melt-quenched amorphous Si44C56 (mass density 2.352 g cm⁻³) by r²SCAN+rVV10 (remark: a learned potential made the glass) -> harmonic specific heat at 100 K 0.178 J/g·K, harmonic specific heat at 150 K 0.355 J/g·K, harmonic specific heat at 200 K 0.521 J/g·K, harmonic specific heat at 250 K 0.662 J/g·K, harmonic specific heat at 300 K 0.777 J/g·K, harmonic specific heat at 400 K 0.941 J/g·K
melt-quenched amorphous 75ZrO2·25Bi2O3 by r²SCAN+rVV10 (remark: a learned potential made the glass) -> harmonic specific heat at 100 K 0.149 J/g·K, harmonic specific heat at 150 K 0.218 J/g·K, harmonic specific heat at 200 K 0.269 J/g·K, harmonic specific heat at 250 K 0.306 J/g·K, harmonic specific heat at 300 K 0.332 J/g·K, harmonic specific heat at 400 K 0.364 J/g·K
a-Co61Fe23P16 by r2SCAN (remark: a learned potential made the glass) -> harmonic specific heat at 500 K 0.448 J/g·K, harmonic specific heat at 600 K 0.453 J/g·K
a-Ti52Cu30Ir13Co5 by r2SCAN (remark: a learned potential made the glass; some cells are partly ordered) -> harmonic specific heat at 100 K 0.213 J/g·K, harmonic specific heat at 150 K 0.273 J/g·K, harmonic specific heat at 200 K 0.301 J/g·K, harmonic specific heat at 250 K 0.316 J/g·K, harmonic specific heat at 300 K 0.325 J/g·K, harmonic specific heat at 400 K 0.334 J/g·K